First-principles data

[DFT-HSE06] HgSe (P42/mnm), In-for-Hg substitution, 1 in 16: calculated occupied-unoccupied gap = 0.000 eV
[DFT-HSE06] ordered Cd0.5Hg0.5Se (I-42d), Bi-for-Se substitution, 1 in 16: calculated occupied-unoccupied gap = 0.000 eV
[DFT-HSE06] Ba3ZrFe2O9 (P-3m1): calculated occupied-unoccupied gap = 0.000 eV, maximum site-projected spin moment = 3.711 μ_B
[DFT (LDA)] kesterite Cu2ZnSnSe4 (I-4), Cr-for-Sn substitution, 12.5% Cr (remark: doubtful: the run may have ended in a false, metastable or unconverged electronic or spin state): calculated occupied-unoccupied gap = 0.000 eV
[OFR2] WAlO4 (C2/m), Ir substituting for W, 1 in 6: calculated occupied-unoccupied gap = 0.439 eV
[DFT-HSE06] CsCrI3 (Pbcn): calculated occupied-unoccupied gap = 1.512 eV, maximum site-projected spin moment = 3.813 μ_B [experiment: CsCrI3 (β, Pbcn): ordered moment 3.16 μB (for Cr, 1.2 K, neutron diffraction)]
[r2SCANh] Al6PAs3Sb2 (Pm), neutral As vacancy (site 2 of 3), 24-atom cell (remark: doubtful: a missing or small moment may come from starting with too little spin, or none): calculated occupied-unoccupied gap = 0.000 eV, total spin moment per cell = 0.000 μ_B, maximum site-projected spin moment = 0.000 μ_B
[SOGGA] rutile TiO2, Cr-for-Ti substitution, 1 in 8: calculated occupied-unoccupied gap = 0.000 eV